Calculated properties

According to RPBE, Se-site I (ISe) in MgZnSSe (space group Pmm2) (1-in-8 replacement) (remark: doubtful: it includes the strain energy of another functional's geometry) has an energy of substitution of 1.92 eV.